Calculated properties

With DD-r²SCAN, we obtain for Be on Ga's site next to Hf on Ga's site in β-Ga2O3 [C2/m] (in its lowest form at each charge) (remark: its two charges lie on unlike sites or axes; not checked against measurements) a transition level above valence band (+1/0) of 1.52 eV, a pressure coefficient of the transition level's height above the valence band (+1/0) of -15 meV/GPa and a pressure coefficient of the transition level's depth below the conduction band (+1/0) of 60 meV/GPa.

Calculations on a Ga atom (bonded to 4 O; 2.73 Å from the defect) at an O vacancy (charge +2; the missing O was bonded to 2 In and 1 Ga; nearest metals Ga at 2.0 Å, In at 2.3 Å, In at 2.5 Å, Ga at 2.7 Å and In at 3.0 Å) in a-In-Ga-O (cation ratio In:Ga = 2:1) with HSE06 on r²SCAN geometries (remark: such values missed their lab check; a learned potential made the glass) yield a quadrupole coupling C_Q of ⁷¹Ga of 27.3 MHz.

With ωB97M-V//r²SCAN+rVV10 with a CCSD(T) cluster correction, we obtain for the etch step (*C)2(*CH)CH + H(g) → (*C)2CH2 + *CH• (H• breaking the C-C dimer bond) on hydrogen-terminated diamond(100) (2×1), a single H on every dimer atom (in-plane supercell area: 1.01 nm2) (remark: this method missed its lab check on barriers; semilocal DFT tends to lower or remove radicals' barriers) a transition-state energy (relative to the separated reactants) of 1.70 eV and a reverse barrier of 2.29 eV.

With r²SCAN+rVV10, we obtain for the etch step (*Si)SiCl3 + *Ge-Cl → *Si-*Ge + SiCl4(g), where the two that stay were already bonded before the step (SiCl4 leaving, with a neighbour's Cl; once the site has reacted with 2 HCl) on (100) surface of Si₀.₅Ge₀.₅ in the 2×1 reconstruction with one Cl at each end of every dimer (Si center with initial d(Si–Cl) = 2.04, 2.04, 2.04 Å and d(Si–Si) = 2.38 Å, breaking the 2.38 Å bond, cell area 1.22 nm²) (remark: includes the strain of a crowded layer; one random arrangement of the alloy; so low a frequency is only rough) a lower bound on the transition state's imaginary frequency of 127 cm-1.

Calculations on the band of the skeletal bend at N bonded to two C, Ru and Ti (mixed with the Ti-N stretch of N bonded to two C, Ru and Ti; the higher in wavenumber of 2 such; one mode per cell) at the reacting site after the step Ti(NMe2)4 → Ti(NMe2)3* + NMe2* on Ru(0001) with a (2×2) O adlayer at quarter-monolayer coverage in hcp hollows (slab model with a cell area of 1.0 nm²) with rev-vdW-DF2 (remark: not checked against measurements; the product may have lower forms) yield an infrared intensity (per cell, field normal to the surface) of 0.1 km/mol.

With rev-vdW-DF2, we obtain for CH2NC adsorbed on Si/Ti-terminated C54-TiSi2(131) (axes a < b < c) (remark: this method missed its lab check) a formation energy (against CH4(g), NH3(g) and H2(g)) of 2.66 eV.

With r²SCAN on HSE06 geometries, we obtain for Tc substituting for Ti in rutile O₂Ti (charge -1, spin 1, about D2h symmetry, nucleus: Ti with 6 O at 1.86 to 2.05 Å, 2.84 Å from the atom with the most spin, mean of 2 alike) a net spin on the atom (in its Voronoi cell) of -0.051 electrons.

Calculations on zinc blende GaN with Cr on 4.17% of the cation sites (stress-free, one quasi-random Ga46Cr2N48 cell) with DFT (r2SCAN) (remark: not checked against measurements) yield an energy relative to the wurtzite phase of 14.8 meV per formula unit.

Calculations on the Mn-Cl pair (Mn on Cu's site and Cl on Cu's site) in Cu [Fm-3m, cubic] (separated by 3.74 Å, their lattice sites by 3.57 Å, 4 host atoms adjacent to both, 108-site supercell) with DFT (r2SCAN) yield a change in the relaxation volume on pairing of 0.2 Å³, a largest displacement of a host atom of 0.10 Å, a Bader charge of Mn of 0.71 e, a shortest Mn-Cu distance of 2.55 Å, a displacement of Mn off the lattice site of 0.03 Å and a Bader charge of Cl of -0.60 e.

With ωB97M-V/SMD//B3LYP-D4, we obtain for HF-mediated Ta–O bond scission in the Ta₂O₅ model cluster TaO(OH)₂-OTaO(OH)₂ in water (4 extra explicit H2O, [etchant] = 1 M, incoming ligand coordinates to the metal first) (remark: this method missed its lab check; includes the metal's uptake of water; the metal may hold too few waters; forms with a further bridge, which can be much lower, were left out) an electronic energy of the reactant complex relative to the separated reactants of -168.6 kJ/mol, an electronic energy of the first transition state relative to the separated reactants (Ta-F forms and H transfer) of -127.6 kJ/mol, an electronic energy of the first intermediate relative to the separated reactants (with the bond whole and a new group other than water on the metal) of -213.4 kJ/mol, an electronic energy of the second transition state relative to the separated reactants (2 H transfers) of -145.3 kJ/mol, an electronic energy of the second intermediate relative to the separated reactants (with the bond whole and a new group other than water on the metal) of -194.7 kJ/mol and an electronic energy of the product complex relative to the separated reactants of -175.4 kJ/mol.

With TASK on r²SCAN geometries, we obtain for Pb-doped Si₃Ge (P-4m2, 3.12% of Ge sites substituted, 3.8×10²⁰ cm⁻³) (periodically doped ordered alloy, neutral impurities, r2SCAN cell parameters from before doping, excluding SOC) (remark: not checked against measurements) an energy of the conduction valley at 0.33 of the way from Γ to Z relative to the band edge (undoped host) of 0.254 eV and a change on doping in the energy of the conduction valley at 0.33 of the way from Γ to Z relative to the band edge of 0.027 eV.

With hybrid DFT (HSE06), we obtain for C substituting for O neighboring C substituting for O in ordered Hf₀.₅Zr₀.₅O₂ [Pc, monoclinic] (ordered alloy, lowest-energy configuration for each charge state) (remark: not checked against measurements) a relaxation volume (charge 0) of 7.5 Å³, a slope of the formation energy with tensile biaxial strain in the (001) plane (charge 0) of -353 meV/% and a slope of the formation energy with tensile strain under uniaxial stress along [100] (charge 0) of -132 meV/%.

Calculations on adsorbed atomic H on the (111) surface of Al [Fm-3m] (unreconstructed, with the B step (close-packed, with a triangular microfacet), on the vicinal (332) surface with terraces 13.1 Å wide, one H per 8.5 Å of step, with H at the step, bonded to 1 Al of the terrace and 1 Al of the step's edge) with DFT (PBEsol) (remark: not checked against measurements; on a coarse k-mesh; may be a saddle) yield an energy above its best site at the step of 0.29 eV.

With RPBE//r²SCAN+rVV10, we obtain for the reaction O-Pd(acac)* + HCOOH → O-Pd(O2CH)* + Hacac (co-reactant's ligand exchange; following O-H* + Pd(acac)2 → O-Pd(acac)* + Hacac; the grafted Pd is bonded to one O and one OH of the surface) on (101) surface of α-cristobalite SiO₂ with 4.9 Q³ silanols per nm² (computational cell spanning 1.63 nm^2) (remark: r2SCAN+rVV10 missed its lab check on barriers; other bonds change too) an overall barrier (largest rise from any state to a later one, desorption included) of 1.26 eV.

Calculations on an adlayer of NiCp on Al-terminated Ni2Al3(10-11) (periodic surface cell of 1.21 square nanometres) with r²SCAN+rVV10//rev-vdW-DF2 (remark: not checked against measurements) yield a mean formation energy per adsorbate (0.8 per nm², against Ni(s), CH4(g) and H2(g)) of 4.11 eV, a mean formation energy per adsorbate (1.7 per nm², against Ni(s), CH4(g) and H2(g)) of 4.12 eV, a mean formation energy per adsorbate (2.5 per nm², against Ni(s), CH4(g) and H2(g)) of 4.25 eV, a mean formation energy per adsorbate (3.3 per nm², against Ni(s), CH4(g) and H2(g)) of 4.55 eV and a mean formation energy per adsorbate (4.1 per nm², against Ni(s), CH4(g) and H2(g)) of 5.18 eV.

Calculations on CC(O)CHC(CF₂)O* → CCCHC(CF₂)O* + O* on Al/Cu-terminated θ-CuAl₂(101) with RPBE//rev-vdW-DF2 (remark: not checked against measurements) yield a reaction energy (each species adsorbed separately) of -0.98 eV.

Calculations on an ordered monolayer of the amine C10H6F17N (R-NH2 → RNH2*, R = 1H,1H,2H,2H-perfluorodecyl) on bare m-ZrO₂(001) surface (Γ = 1.86 molecules nm⁻², 1/cell) with rev-vdW-DF2 (remark: this kind of calculation missed its lab check) yield a monolayer thickness (from the uncoated surface's top atom to the molecules', not counting H) of 8.2 Å.

With RPBE//rev-vdW-DF2, we obtain for adsorbed SiH₃Cl on the silicon-terminated (10-12) surface of NbSi₂ already bearing 7.8 CH₃O per square nanometer (periodic surface cell of 1.53 square nanometres) (remark: the same calculation in rev-vdW-DF2 missed its lab check on clean surfaces; the surface itself rearranges; an adsorbed state may be short-lived; it may split as it lands; it binds differently on the clean surface) a change in adsorption energy from the clean surface (positive if weaker) of 0.33 eV.

Calculations on an ordered monolayer of the carboxylic acid C13H23F3O2 (R-COOH → RCOO* + ½ H2, R = 12,12,12-trifluorododecyl) on pristine Ir(111) (Γ = 3.93 molecules nm⁻², 1/cell) with rev-vdW-DF2 (remark: not checked against measurements; a thicker slab probably binds a little more strongly) yield a reaction energy per molecule (from the uncoated surface and the gas, negative if favourable) of -1.74 eV and a reaction energy per area (from the uncoated surface and the gas, negative if favourable) of -6.8 eV/nm².

With harmonic transition-state theory on rev-vdW-DF2, we obtain for the reaction Ru(cyclo[CCHCHCHCH])* → Ru* + cyclo[CCHCHCHCH]* on Ru/Si-terminated CsCl-type RuSi(110) precovered with 14.4 Si per nm² (periodic surface cell of 0.97 square nanometres) (remark: this method missed its lab check on clean surfaces' barriers; the surface itself rearranges; the layer rearranges into a higher form than its reference, and a lower one may exist; an adsorbed state may be short-lived; only an estimate, as no saddle converged) a log10 of the forward rate constant in s⁻¹ (200 °C) of -8.5, a log10 of the forward rate constant in s⁻¹ (300 °C) of -4.6 and a log10 of the forward rate constant in s⁻¹ (400 °C) of -1.8.

Calculations on an O vacancy neighboring Mg substituting for Hf in polar orthorhombic HfO₂ [Pca2₁, orthorhombic] (charge +1, spin 1/2, on the O site with 3 Hf at a mean 2.10 Å, about C1 symmetry, nucleus: O with 1 Mg at 2.06 Å and 3 Hf at 2.10 to 2.21 Å, 2.86 Å from the atom with the most spin) with hybrid DFT (HSE06) (remark: this charge is never the stable one; the electron may be partly the host's own; the sign means little, as η is near 1) yield a quadrupole coupling eQVzz/h of ¹⁷O of 1.25 MHz and a field-gradient asymmetry η of 0.94.

Calculations on K substituting for Al in ordered AlSb₀.₇₅As₀.₂₅ [P-43m, cubic] (atomically ordered alloy) with r²SCAN+rVV10 with HSE06 band edges (remark: such peaks were too low in GaN) yield an emission peak if radiative (electron capture at charge 0) of 0.55 eV.

Calculations on a Zn atom (bonded to 4 O; 3.68 Å from the defect) at an O vacancy with one H 4.0 Å away (charge -1; as H on metal; the missing O was bonded to 4 In; the metals nearest to the vacant site are In at 1.7 Å, In at 1.9 Å, In at 2.0 Å, Zn at 3.7 Å and Ga at 3.8 Å) in amorphous oxide with a metal composition of In:Ga:Zn = 4:1:1 with LAK on r²SCAN geometries (remark: such values missed their lab check; a learned potential made the glass; metals trap two of the electrons, and in HSE06 such forms are almost never as stable as charge +1) yield a quadrupole coupling C_Q of ⁶⁷Zn of -25.9 MHz.

Calculations on Mn substituting for Ga neighboring Mg substituting for Ga in wurtzite GaN [P6₃mc, hexagonal] (ground-state structure at each charge state q) with hybrid DFT (HSE06) (remark: not checked against measurements) yield a change in formation energy at a hydrostatic volume change of -1.5% (charge 0) of 38 meV, a change in formation energy at a hydrostatic volume change of +1.5% (charge 0) of -41 meV, a change in formation energy at -2% biaxial strain in the (001) plane (charge 0) of 160 meV, a change in formation energy at +2% biaxial strain in the (001) plane (charge 0) of -203 meV, a change in formation energy at -1% strain under uniaxial stress along [100] in the most favourable orientation (charge 0) of -1 meV and a change in formation energy at +1% strain under uniaxial stress along [100] in the most favourable orientation (charge 0) of -71 meV.